Calculated properties

r2SCAN+rVV10 run on bilayer of GaSe-type Ga2SSe (Se-Ga-Ga-S from the bottom) on GaSe-type Ga2SSe (S-Ga-Ga-Se from the bottom) in AbbA AbbA stacking, anion positions in capital letters, lowest atomic plane first (remark: not checked against measurements) finished: relative stacking energy (AbbA BccB set to zero) = 60.72 meV per unit cell, vertical separation between the closest atomic planes of neighboring layers = 3.940 Å